Calculated properties

DFT (PBEsol) run on Ni₃Sb (P6₃/mmc) finished: ΔH_f = -0.2 eV/atom; vs experimental value: Ni3Sb (δ, Pmmn): formation enthalpy -75.3 kJ/mol